Task: estimate the PBE0-D3(BJ)//ωB97X-D3(BJ) result for HfH₂⁻ formation by electron attachment to gas-phase HfH₃ with loss of a neutral hydrogen atom (remark: not checked against measurements).
Answer: thermodynamic threshold energy at 0 K 2.53 eV